tetragonal Gd2BiO2(001)/monoclinic ZrMo2O8(001) junction by r2SCAN+rVV10 → shortest nearest-neighbor distance across the interface 2.25 angstrom, interface dipole (ID) -1.25 eV
V3Sb on Si(110) by r2SCAN with HSE06 band edges (remark: this method failed its lab check) → Schottky barrier height for electrons 0.51 eV, Schottky barrier height for holes 0.60 eV